* Pb2HgTe3 [Immm]: vdW-DF-C09 ΔEf -0.28 eV/atom
* rhombohedral Pb3SiC6 [R3m, No. 160]: BEEF-vdW ΔEf 1.49 eV/atom